Calculated properties

HSE06 run on Ga/P co-doped tetragonal Hf0.5Zr0.5O2 (P42/nmc) with 3.12% Ga and 3.12% P on the cation sites, stress-free, one quasi-random Hf15Zr15GaPO64 cell (remark: not checked against measurements; the tetragonal cell is distorted, and is tetragonal only on average) finished: calculated energy band gap (counting any defect levels) = 5.9 eV
HSE06 on r²SCAN+rVV10 geometries run on polar orthorhombic (Pca21) HfO2 with Al on 12.5% of the cation sites and W on 6.25% of the cation sites, stress-free, one quasi-random Hf26Al4W2O64 cell, lowest unconstrained path found for polarization reversal in 32 formula units finished: calculated energy band gap (at the transition state) = 3.7 eV
HSE06 on r²SCAN+rVV10 geometries run on wurtzite Al0.67Sc0.33N with Zn on 2.08% of the cation sites and Si on 2.08% of the cation sites, stress-free, one quasi-random Al30Sc16SiZnN48 cell, lowest unconstrained path found for polarization reversal in 48 formula units finished: calculated energy band gap (at the transition state) = 4.0 eV
HSE06 on r²SCAN+rVV10 geometries run on 16-formula-unit rock-salt MgO supercell with 4 Sc_Mg and 2 V_Mg, lowest arrangement found, stress-free, space group C2/m (remark: not checked against measurements) finished: calculated energy band gap = 6.3 eV
HSE06 on r²SCAN+rVV10 geometries run on Ca-Nb co-doped Pbcn HfO2 (6.25 cat.% Ca, 12.5 cat.% Nb), stress-free, one quasi-random Hf26Nb4Ca2O64 cell (remark: not checked against measurements) finished: calculated energy band gap (counting any defect levels) = 4.7 eV
HSE06 on r²SCAN+rVV10 geometries run on few-layer MoS2 (N = 6) with AbA BcB CaC BcB AbA BcB stacking, sites lettered from the bottom, anions in capitals (remark: not checked against measurements) finished: calculated energy band gap = 1.5 eV
HSE06 on r²SCAN+rVV10 geometries run on polar o-HfO2 with 6.25% of the cations replaced by Y and 1.56% of the O sites left vacant as compensation, clamped to the polar phase's (001) plane at -3% biaxial strain, in its own lowest orientation, one quasi-random Hf30Y2O63 cell (remark: not checked against measurements) finished: calculated energy band gap (counting any defect levels) = 5.0 eV
HSE06 run on europium-doped ZrO2, monoclinic P21/c polymorph, 6.25% cation-site substitution, 1.56% of O sites vacant as compensation, stress-free, one quasi-random Zr30Eu2O63 cell (remark: not checked against measurements; 4f levels left out) finished: calculated energy band gap (counting any defect levels) = 5.3 eV